Relaxed structures from a DFT study of Ga on Al's site at the Sb core of the 90° Shockley partial in AlSb (F-43m)

They can include metastable forms and reference structures, such as a clean host or a free molecule. Learned potentials proposed many of the starting structures, and made any amorphous part.

The defect in the dipole's cell (Al287GaSb288, charge -3, net moment 1 μB), relaxed in r2SCAN:
576
Lattice="21.3824 -21.4636 0.0156 23.9224 21.4636 -0.0279 0 0 17.4789" pbc="T T T"
Sb 22.24 -18.339 0.018
Al 24.736 -17.433 0.022
Sb 17.06 -14.757 0.013
Sb 24.629 -14.756 0.018
Al 19.587 -13.858 0.019
Al 27.116 -13.813 0.012
Sb 11.954 -11.186 0.019
Sb 19.559 -11.174 0.017
Sb 27.086 -11.151 0.013
Al 22.087 -10.28 0.018
Sb 22.128 -7.602 0.023
Sb 29.615 -7.614 0.013
Al 9.37 -6.671 0.02
Al 17.093 -6.695 0.012
Al 24.654 -6.696 0.022
Al 32.126 -6.748 0.025
Sb 32.158 -4.093 0.007
Sb 9.277 -3.99 0.024
Sb 17.226 -4.017 0.01
Sb 24.785 -4.021 0.028
Al 4.173 -3.119 0.015
Al 19.797 -3.13 0.022
Al 27.318 -3.108 0.025
Sb 20.171 -0.47 0.023
Sb 27.672 -0.446 0.015
Al 1.238 0.453 0.031
Al 22.708 0.45 0.029
Sb 23.029 3.119 0.019
Sb 30.67 3.085 -0.004
Sb 38.568 3.067 -0.003
Sb 15.631 3.262 0.004
Al 33.282 3.924 0.022
Al 25.574 4.023 0.024
Al 41.084 4.019 -0.009
Al 18.126 4.078 0.016
Sb 33.316 6.639 -0.001
Sb 18.202 6.732 0.011
Sb 25.69 6.705 0.013
Al 20.702 7.618 0.008
Al 28.23 7.59 0.018
Al 35.862 7.559 -0.006
Sb 13.207 10.266 -0.005
Sb 20.724 10.285 0.003
Sb 28.265 10.276 0.005
Al 15.727 11.097 0.002
Al 23.229 11.188 -0.002
Al 30.798 11.17 0.008
Sb 15.709 13.74 0.008
Sb 23.187 13.863 -0.012
Sb 30.77 13.859 -0.005
Al 25.696 14.761 -0.011
Sb 25.583 17.437 -0.02
Al 20.541 18.32 -0.024
Al 34.674 -3.292 0.092
Sb 3.791 -0.451 0.1
Al 8.662 0.434 0.07
Al 15.088 0.675 0.333
Sb 35.123 -0.677 0.395
Al 12.726 0.666 1.416
Sb 13.32 -3.894 2.028
Sb 37.777 -0.636 2.019
Al 13.259 -6.602 2.123
Sb 11.935 3.176 2.068
Al 7.062 4.084 2.15
Al 9.471 7.646 2.131
Sb 18.474 -18.33 2.196
Al 20.983 -17.425 2.204
Sb 20.867 -14.749 2.201
Sb 28.362 -14.717 2.18
Al 15.74 -13.902 2.198
Al 23.38 -13.852 2.201
Sb 15.746 -11.193 2.193
Sb 23.346 -11.176 2.2
Sb 30.823 -11.168 2.179
Al 18.285 -10.284 2.204
Al 25.855 -10.263 2.203
Al 33.337 -10.331 2.195
Al 10.692 -10.244 2.209
Sb 33.322 -7.688 2.206
Sb 18.332 -7.593 2.213
Sb 25.892 -7.593 2.205
Sb 10.706 -7.525 2.201
Al 35.843 -6.907 2.22
Al 20.879 -6.704 2.21
Al 28.407 -6.692 2.2
Sb 5.494 -3.995 2.208
Sb 21.017 -4.024 2.222
Sb 28.516 -4.023 2.21
Al 38.228 -3.264 2.163
Al 15.966 -3.07 2.173
Al 23.568 -3.113 2.217
Al 31.042 -3.143 2.213
Al 8.019 -3.04 2.248
Sb 31.293 -0.469 2.224
Sb 23.908 -0.446 2.232
Al 19.037 0.438 2.235
Al 26.482 0.454 2.227
Al 42.806 0.466 2.167
Sb 34.512 3.04 2.235
Sb 4.604 3.119 2.189
Sb 19.295 3.111 2.2
Sb 26.834 3.124 2.205
Al 37.16 3.864 2.177
Al 21.807 4.023 2.205
Al 29.424 3.977 2.211
Al 14.381 4.154 2.16
Sb 37.126 6.597 2.173
Sb 21.926 6.7 2.194
Sb 29.503 6.676 2.197
Sb 14.449 6.795 2.192
Al 32.062 7.547 2.208
Al 16.965 7.606 2.196
Al 24.443 7.609 2.196
Sb 16.974 10.258 2.198
Sb 24.482 10.29 2.186
Sb 32.089 10.262 2.19
Al 19.467 11.167 2.186
Al 27.004 11.192 2.186
Sb 19.425 13.833 2.177
Sb 26.978 13.875 2.178
Al 21.916 14.744 2.173
Al 29.503 14.785 2.183
Sb 21.801 17.414 2.161
Al 24.286 18.329 2.163
Sb 23.947 21.002 2.175
Sb 35.811 -4.293 2.255
Sb 16.541 -0.45 2.267
Al 5.107 0.463 2.26
Sb 7.709 -0.365 2.421
Al 33.794 0.433 2.358
Sb 12.768 -0.405 3.946
Al 38.954 0.389 4.238
Sb 14.503 -7.526 4.345
Al 12.162 -3.003 4.272
Sb 35.106 -0.69 4.307
Sb 41.557 -0.455 4.315
Sb 15.548 3.112 4.324
Sb 38.544 3.066 4.345
Al 41.069 4.005 4.344
Al 10.734 4.128 4.277
Sb 10.719 6.783 4.302
Al 20.54 18.34 4.338
Sb 22.252 -18.332 4.387
Al 24.75 -17.426 4.391
Sb 17.057 -14.772 4.377
Sb 24.632 -14.752 4.385
Al 19.584 -13.867 4.383
Al 27.131 -13.844 4.38
Sb 11.956 -11.198 4.386
Sb 19.563 -11.184 4.383
Sb 27.09 -11.175 4.383
Al 22.09 -10.284 4.385
Al 29.595 -10.279 4.37
Al 14.48 -10.24 4.367
Sb 22.138 -7.607 4.387
Sb 29.607 -7.621 4.384
Al 32.117 -6.76 4.389
Al 17.067 -6.663 4.394
Al 24.662 -6.691 4.389
Al 9.451 -6.547 4.391
Sb 32.143 -4.113 4.415
Sb 39.469 -4.084 4.376
Sb 17.164 -3.974 4.407
Sb 24.803 -4.019 4.394
Sb 9.481 -3.813 4.397
Al 34.638 -3.268 4.412
Al 4.146 -3.131 4.382
Al 19.757 -3.113 4.4
Al 27.336 -3.104 4.407
Sb 3.783 -0.459 4.383
Sb 27.698 -0.445 4.42
Al 15.268 0.424 4.425
Al 1.254 0.462 4.367
Al 22.68 0.453 4.426
Sb 23.038 3.122 4.389
Sb 30.664 3.072 4.419
Sb 8.239 3.261 4.367
Al 18.055 4.001 4.376
Al 25.582 4.03 4.386
Sb 33.319 6.622 4.413
Sb 18.171 6.673 4.377
Sb 25.702 6.715 4.377
Al 35.864 7.545 4.366
Al 20.676 7.582 4.376
Al 28.243 7.61 4.373
Al 13.214 7.654 4.372
Sb 13.207 10.299 4.375
Sb 20.71 10.255 4.366
Sb 28.29 10.304 4.366
Al 15.73 11.117 4.388
Al 23.215 11.17 4.37
Al 30.828 11.217 4.366
Sb 15.71 13.759 4.403
Sb 23.176 13.846 4.359
Sb 30.837 13.927 4.36
Al 18.177 14.716 4.366
Al 25.683 14.748 4.36
Sb 25.564 17.422 4.35
Sb 20.127 -0.451 4.478
Al 30.29 0.385 4.543
Al 33.279 3.902 4.454
Al 8.826 0.672 4.705
Al 11.184 0.659 5.792
Sb 11.909 3.173 6.444
Sb 15.759 -11.172 6.548
Sb 30.834 -11.167 6.55
Sb 13.309 -3.894 6.546
Al 38.225 -3.148 6.546
Sb 37.926 -0.48 6.504
Al 42.802 0.456 6.501
Al 14.403 4.044 6.521
Sb 14.433 6.712 6.539
Sb 37.17 6.652 6.548
Al 9.481 7.639 6.503
Sb 19.435 13.808 6.538
Sb 26.967 13.855 6.543
Al 21.918 14.748 6.542
Al 29.49 14.757 6.54
Sb 21.806 17.423 6.524
Al 24.294 18.338 6.536
Sb 23.981 21.017 6.535
Sb 18.456 -18.337 6.561
Al 20.972 -17.435 6.57
Sb 20.861 -14.755 6.571
Sb 28.363 -14.709 6.58
Al 15.771 -13.869 6.559
Al 23.376 -13.857 6.571
Sb 23.342 -11.179 6.571
Al 18.297 -10.281 6.564
Al 25.852 -10.264 6.564
Al 33.341 -10.3 6.572
Al 10.692 -10.246 6.569
Sb 33.334 -7.654 6.579
Sb 18.344 -7.598 6.562
Sb 25.891 -7.593 6.574
Sb 10.704 -7.53 6.571
Al 35.843 -6.821 6.595
Al 20.887 -6.708 6.569
Al 28.409 -6.69 6.571
Al 13.254 -6.603 6.551
Sb 35.812 -4.181 6.61
Sb 5.468 -4.03 6.556
Sb 21.023 -4.034 6.567
Sb 28.53 -4.025 6.588
Al 7.98 -3.065 6.562
Al 23.57 -3.12 6.573
Al 31.031 -3.051 6.591
Al 15.922 -3.04 6.615
Sb 23.919 -0.456 6.584
Sb 31.708 -0.488 6.622
Al 18.82 0.446 6.647
Al 4.897 0.453 6.609
Al 26.452 0.463 6.576
Sb 34.689 2.999 6.617
Sb 4.599 3.131 6.565
Sb 19.267 3.103 6.568
Sb 26.819 3.134 6.575
Al 37.23 3.944 6.554
Al 21.793 4.009 6.567
Al 29.394 4.019 6.577
Al 7.067 4.094 6.578
Sb 21.919 6.69 6.562
Sb 29.489 6.708 6.566
Al 16.944 7.574 6.559
Al 24.44 7.596 6.561
Al 32.043 7.581 6.572
Sb 16.969 10.231 6.566
Sb 24.478 10.277 6.553
Sb 32.082 10.285 6.557
Al 19.466 11.144 6.55
Al 27.001 11.173 6.552
Sb 7.383 -0.443 6.66
Al 35.269 0.335 6.71
Sb 16.208 -0.367 6.787
Sb 11.151 -0.43 8.304
Al 11.793 -3.03 8.632
Al 30.223 0.389 8.626
Al 10.746 4.111 8.641
Al 14.488 -10.274 8.737
Al 29.601 -10.269 8.735
Sb 14.535 -7.577 8.713
Al 17.09 -6.697 8.75
Sb 39.48 -4.12 8.698
Sb 17.223 -4.019 8.748
Sb 41.664 -0.471 8.713
Al 39.143 0.42 8.651
Sb 8.303 3.125 8.731
Sb 30.649 3.072 8.745
Sb 38.575 3.072 8.738
Sb 15.632 3.262 8.742
Al 41.089 4.027 8.728
Sb 33.313 6.617 8.742
Sb 18.202 6.731 8.748
Sb 10.711 6.765 8.685
Al 13.217 7.617 8.721
Al 20.703 7.616 8.746
Al 35.854 7.552 8.727
Sb 13.209 10.268 8.727
Sb 20.725 10.283 8.741
Sb 28.264 10.278 8.744
Al 15.723 11.115 8.745
Al 23.23 11.186 8.737
Al 30.798 11.17 8.746
Sb 23.189 13.861 8.728
Sb 30.77 13.859 8.734
Al 18.182 14.687 8.717
Al 25.698 14.759 8.729
Sb 25.587 17.435 8.72
Al 20.548 18.314 8.715
Sb 22.244 -18.337 8.758
Al 24.74 -17.431 8.762
Sb 17.062 -14.752 8.75
Sb 24.632 -14.753 8.757
Al 19.589 -13.855 8.756
Al 27.119 -13.81 8.752
Sb 11.951 -11.191 8.757
Sb 19.56 -11.173 8.756
Sb 27.089 -11.148 8.752
Al 22.087 -10.279 8.756
Sb 22.127 -7.602 8.76
Sb 29.62 -7.609 8.753
Al 9.369 -6.671 8.758
Al 24.653 -6.696 8.758
Al 32.132 -6.743 8.767
Sb 32.168 -4.086 8.771
Sb 9.276 -3.99 8.763
Sb 24.78 -4.022 8.766
Al 4.176 -3.12 8.756
Al 19.793 -3.132 8.758
Al 27.309 -3.107 8.755
Sb 3.801 -0.451 8.845
Sb 20.164 -0.471 8.756
Sb 27.646 -0.446 8.758
Al 8.661 0.435 8.81
Al 1.254 0.456 8.78
Al 22.698 0.452 8.757
Sb 23.028 3.12 8.756
Al 33.266 3.893 8.755
Al 25.573 4.025 8.759
Al 18.126 4.077 8.754
Sb 25.689 6.706 8.751
Al 28.229 7.592 8.756
Sb 15.7 13.763 8.758
Al 34.69 -3.313 8.852
Al 15.089 0.674 9.072
Sb 35.147 -0.692 9.219
Al 12.727 0.666 10.155
Sb 37.778 -0.647 10.668
Sb 13.32 -3.894 10.767
Sb 11.935 3.176 10.807
Sb 18.48 -18.327 10.931
Al 20.989 -17.423 10.942
Sb 20.868 -14.748 10.939
Sb 28.363 -14.718 10.919
Al 15.741 -13.899 10.935
Al 23.38 -13.852 10.939
Sb 15.744 -11.192 10.931
Sb 23.344 -11.177 10.938
Sb 30.825 -11.17 10.916
Al 18.284 -10.284 10.942
Al 25.853 -10.265 10.941
Al 33.343 -10.339 10.93
Al 10.691 -10.243 10.945
Sb 33.329 -7.697 10.94
Sb 25.886 -7.595 10.942
Sb 10.706 -7.525 10.939
Al 20.876 -6.705 10.947
Al 28.401 -6.696 10.937
Al 13.259 -6.602 10.862
Sb 5.495 -3.995 10.949
Sb 28.506 -4.026 10.942
Al 38.251 -3.27 10.89
Al 15.967 -3.071 10.912
Sb 31.266 -0.462 10.916
Al 26.441 0.462 10.947
Al 42.815 0.47 10.904
Sb 4.605 3.119 10.93
Sb 19.295 3.11 10.938
Sb 26.826 3.128 10.945
Al 37.162 3.875 10.908
Al 21.806 4.022 10.944
Al 29.417 3.984 10.948
Al 7.063 4.084 10.889
Al 14.381 4.153 10.899
Sb 37.124 6.604 10.909
Sb 21.926 6.699 10.933
Sb 29.499 6.681 10.938
Sb 14.449 6.795 10.929
Al 32.06 7.544 10.943
Al 9.473 7.645 10.869
Al 16.965 7.605 10.933
Al 24.443 7.609 10.935
Sb 16.975 10.258 10.933
Sb 24.482 10.289 10.926
Sb 32.089 10.261 10.927
Al 19.47 11.162 10.926
Al 27.004 11.192 10.926
Sb 19.429 13.828 10.916
Sb 26.979 13.875 10.919
Al 21.92 14.741 10.914
Al 29.504 14.785 10.922
Sb 21.806 17.411 10.9
Al 24.291 18.327 10.904
Sb 23.953 21.001 10.92
Sb 18.33 -7.594 10.951
Al 35.841 -6.887 10.982
Sb 35.819 -4.258 11.039
Sb 21.01 -4.025 10.959
Al 23.558 -3.115 10.951
Al 31.028 -3.14 10.964
Al 8.02 -3.04 10.988
Sb 16.542 -0.451 11.006
Sb 23.88 -0.446 10.965
Al 19.038 0.436 10.973
Al 5.112 0.463 11.005
Sb 34.517 3.028 10.984
Sb 7.713 -0.365 11.162
Al 33.786 0.427 11.18
Sb 12.77 -0.405 12.686
Al 38.916 0.425 12.934
Al 12.164 -3.003 13.012
Sb 41.515 -0.46 13.02
Al 10.734 4.126 13.017
Sb 10.718 6.78 13.041
Sb 22.251 -18.334 13.127
Al 24.749 -17.43 13.131
Sb 17.058 -14.766 13.115
Sb 24.627 -14.758 13.125
Al 19.586 -13.866 13.121
Al 27.126 -13.854 13.12
Sb 11.955 -11.193 13.124
Sb 19.562 -11.184 13.121
Sb 27.079 -11.188 13.121
Al 22.088 -10.286 13.123
Al 29.583 -10.304 13.108
Al 14.481 -10.238 13.107
Sb 29.58 -7.653 13.121
Sb 22.133 -7.609 13.125
Sb 14.503 -7.525 13.084
Al 32.093 -6.83 13.125
Al 17.067 -6.663 13.134
Al 24.655 -6.696 13.126
Al 9.451 -6.547 13.13
Sb 32.102 -4.197 13.143
Sb 39.473 -4.092 13.11
Sb 17.163 -3.974 13.147
Sb 24.787 -4.024 13.13
Sb 9.482 -3.813 13.137
Al 4.147 -3.131 13.123
Al 19.756 -3.113 13.14
Al 27.317 -3.112 13.132
Sb 3.782 -0.459 13.125
Sb 27.631 -0.448 13.141
Al 1.253 0.461 13.112
Sb 15.548 3.112 13.064
Sb 23.035 3.122 13.13
Sb 38.549 3.093 13.076
Sb 8.239 3.26 13.106
Al 18.055 3.998 13.114
Al 25.578 4.032 13.127
Al 41.084 4.013 13.079
Sb 18.172 6.67 13.113
Sb 25.7 6.716 13.118
Al 13.214 7.649 13.111
Al 20.677 7.581 13.117
Al 28.241 7.612 13.114
Al 35.863 7.551 13.103
Sb 13.207 10.292 13.115
Sb 20.711 10.254 13.107
Sb 28.289 10.306 13.107
Al 15.731 11.106 13.126
Al 23.215 11.169 13.11
Al 30.828 11.218 13.104
Sb 15.714 13.747 13.144
Sb 23.178 13.845 13.1
Sb 30.838 13.927 13.099
Al 18.179 14.706 13.104
Al 25.685 14.747 13.1
Sb 25.566 17.422 13.092
Al 20.541 18.334 13.073
Al 34.576 -3.321 13.199
Sb 20.125 -0.451 13.219
Al 15.27 0.424 13.165
Al 30.191 0.394 13.186
Al 22.677 0.454 13.17
Sb 30.661 3.071 13.155
Al 33.282 3.907 13.192
Sb 33.317 6.625 13.151
Al 8.828 0.671 13.446
Sb 34.226 -0.715 13.514
Al 11.185 0.658 14.532
Sb 37.965 -0.497 15.197
Al 42.757 0.45 15.232
Sb 11.909 3.173 15.184
Al 9.479 7.633 15.243
Sb 18.451 -18.339 15.3
Al 20.969 -17.439 15.309
Sb 20.856 -14.759 15.311
Sb 28.361 -14.712 15.32
Al 15.783 -13.857 15.301
Al 23.371 -13.863 15.311
Sb 15.764 -11.162 15.288
Sb 23.335 -11.185 15.311
Sb 30.83 -11.174 15.29
Al 18.302 -10.276 15.305
Al 25.845 -10.275 15.304
Al 33.34 -10.315 15.315
Al 10.693 -10.244 15.309
Sb 33.33 -7.671 15.321
Sb 18.346 -7.594 15.302
Sb 25.876 -7.605 15.313
Sb 10.705 -7.528 15.311
Al 35.842 -6.846 15.333
Al 20.888 -6.706 15.31
Al 28.392 -6.716 15.31
Al 13.255 -6.602 15.291
Sb 28.487 -4.052 15.319
Sb 5.469 -4.03 15.297
Sb 21.024 -4.032 15.309
Sb 13.311 -3.893 15.286
Ga 30.979 -3.164 15.301
Al 38.217 -3.176 15.278
Al 7.981 -3.065 15.303
Al 23.571 -3.12 15.317
Sb 31.524 -0.584 15.264
Sb 23.918 -0.456 15.33
Al 4.897 0.452 15.35
Al 26.449 0.467 15.327
Sb 4.598 3.129 15.305
Sb 19.267 3.103 15.309
Sb 26.818 3.135 15.315
Al 14.403 4.043 15.262
Al 21.792 4.008 15.31
Al 29.392 4.017 15.313
Al 37.254 3.983 15.298
Al 7.066 4.091 15.318
Sb 14.433 6.711 15.281
Sb 21.919 6.69 15.303
Sb 29.489 6.706 15.305
Sb 37.181 6.68 15.286
Al 16.946 7.566 15.297
Al 24.44 7.596 15.303
Al 32.041 7.588 15.309
Sb 16.973 10.22 15.301
Sb 24.478 10.277 15.294
Sb 32.081 10.291 15.295
Al 19.466 11.144 15.291
Al 27.001 11.174 15.293
Sb 19.435 13.81 15.28
Sb 26.967 13.855 15.284
Al 21.917 14.75 15.28
Al 29.49 14.756 15.279
Sb 21.802 17.427 15.265
Al 24.29 18.34 15.274
Sb 23.951 21.016 15.265
Sb 35.808 -4.207 15.357
Al 15.924 -3.039 15.356
Sb 7.383 -0.444 15.4
Al 18.823 0.446 15.391
Sb 34.719 3.051 15.361
Sb 16.21 -0.367 15.528
Al 35.464 0.441 15.501
Sb 11.151 -0.43 17.044
Sb 39.47 -4.108 17.447
Al 11.793 -3.03 17.372
Al 30.254 0.409 17.427
Al 39.088 0.401 17.418
Al 10.746 4.111 17.382
Sb 10.71 6.763 17.427
Al 14.491 -10.271 17.478
Al 29.597 -10.274 17.475
Sb 14.537 -7.574 17.453
Sb 41.631 -0.467 17.457
Sb 8.303 3.124 17.471
Al 13.215 7.616 17.464
Al 18.178 14.695 17.457
